Calculated properties

## ZrNbMn4 in F-43m, Pb_Nb, 1 out of 4
N12 results
remark: doubtful
cell spin magnetic moment: 12.42 μB

## YIrGe(010) surface in Pnma, t_film = 8.5 Å
HSE06 hybrid DFT results
near-Fermi-level density of states (DOS, window half-width ≈ 0.2 eV): 0.386 states/eV per atom

## Li4BaBi2(10-10) surface in R-3m, t_film = 7.0 Å
r2SCAN+D3(BJ) results
remark: doubtful: the cells may differ in a second way, such as a distortion that only some of them made, so their differences needn't come from the stated change
surface formation energy: 0.85 J/m2

## ordered PtSe1.8Te0.2 in P1, neutral V_Pt (site 2 of 5), 30-atom cell, μ_i = μ_i(pure element)
r2SCAN+rVV10 results
formation energy: 3.04 eV

## zinc-blende BP in F-43m, Fe_B, 1 out of 27
r2SCAN-L results
calculated largest E_g near the Fermi energy: 0.318 eV
calculated HOMO-LUMO energy gap ΔE_HL: 0.000 eV
observed: undoped BP (zincblende, F-43m): band gap = 2.1 eV (300 K)

## Pt2AgSn4 in R-3m, Al_Sn (4-fold site), 1 out of 16
HSE06 hybrid DFT results
ΔE_sub: -0.73 eV

## Ag2CuSn in P4/mmm, neutral Cu_Sn, supercell size: 32 atoms
r2SCAN meta-GGA results
average outward breathing displacement of the defect's nearest neighbours: -0.101 angstrom
maximum atomic displacement in the host lattice: 0.118 angstrom

## RuZnO4(001) surface in P2/c, t_film = 7.5 Å
optPBE-vdW results
electron affinity χ: 6.38 eV

## SnSi7C2Ge6 in Imm2, neutral Si vacancy (next to 2 C and 2 Ge), 32-atom cell
r2SCAN meta-GGA results
average outward breathing displacement of the defect's nearest neighbours: 0.151 angstrom
maximum atomic displacement in the host lattice: 0.457 angstrom

## MoVS3Te in P-6m2, neutral S_Te, 36-atom cell, μ_i = μ_i(pure element)
r2SCAN+D3(BJ) results
formation energy: -1.61 eV

## WMoSSe3 in P21/m
r2SCAN+D3(BJ)-ATM results
calculated band gap: 1.05 eV

## SrGaSi(11-20) surface in P-6m2, t_film = 10.4 Å
HSE12s results
near-Fermi-level density of states (DOS, window half-width ≈ 0.2 eV): 0.340 states/eV per atom

## SrPbCuO3 in C2/c
revTPSS results
remark: doubtful: it includes the strain energy of another functional's geometry
ΔE_f: -1.47 eV/atom

## Ba2LaRhO6 in Fm-3m, (110) surface, 12.0 Å film
DFT (PBEsol) results
surface formation energy: 1.01 J/m2

## Nb3Ru4Al in P4/mmm
r2SCAN+SOC results
near-Fermi-level density of states (DOS, window half-width ≈ 0.2 eV): 0.660 states/eV per atom

## ordered Ba0.5Ca0.5As in P-6m2
HISS+SOC results
electron band mass: 0.22 m_e

## CaMg2LaAg4 in R-3m, neutral V_La, supercell size: 32 atoms
HSE06 hybrid DFT results
near-Fermi-level density of states (DOS, window half-width ≈ 0.4 eV): 0.457 states/eV per atom

## CuInSeS in Cc
r2SCAN+D3(BJ) results
remark: doubtful: the gap is so narrow that the bands may be inverted
electron band mass: 0.06 m_e

## RuCo2NiAl4 in P4/mmm, neutral V_Ru, supercell size: 32 atoms
HSE06 hybrid DFT results
near-Fermi-level density of states (DOS, window half-width ≈ 0.4 eV): 0.332 states/eV per atom

## SmCoSb2(100) surface in P4/nmm, t_film = 6.4 Å
PET-OMat-S (machine-learned potential) results
surface formation energy: 0.85 J/m2

## ordered In0.5Ga0.5As0.375Sb0.625 in Cm
r2SCAN meta-GGA results
calculated HOMO-LUMO energy gap ΔE_HL: 0.000 eV

## orthorhombic CaTiO3 in Pnma, Sc_Ca, 1 out of 8
HSE06 hybrid DFT results
calculated largest E_g near the Fermi energy: 3.943 eV
calculated HOMO-LUMO energy gap ΔE_HL: 0.000 eV
observed: undoped CaTiO3 (Pnma): band gap = 3.6 eV (approximate)

## Cs2OsCl5Br(100) surface in I4mm, t_film = 14.6 Å
HSE06 hybrid DFT results
highest spin moment of any atom: 1.423 μB

## Sc5Pd4Au in P4/mmm
vdW-DF2 results
calculated band gap: 0.00 eV